Computed values

Within transition-state theory on r²SCAN+rVV10, bis(tert-butylimido)bis(dimethylamido)molybdenum adsorbed on a full inhibitor layer of acetylacetone (enol) (bound by Hacac + NH2* → C5H7O2* + NH3; 3.4 per nm²) on a-Si3N4 surface bearing 4.3 NH2 groups and 4.3 NH groups per nm² (at a gas pressure of 10 Pa, in a 1.16 nm² simulation cell) (remark: not checked against measurements; crowded by its periodic images; one patch of a glass that a learned potential made; the slab has a lower form; with estimated vibrations) is found to have a log10 θeq of the intact molecule at 250 °C, neglecting reactions of -8.4.
the gas-phase dissociative ionization e⁻ + SnMe(vinyl) → Sn(vinyl)⁺ + CH3 + 2 e⁻ was studied in PBE0-D3(BJ)//ωB97X-D3(BJ) (remark: not checked against measurements), where its thermochemical reaction threshold ΔE(0 K) equals 9.06 eV.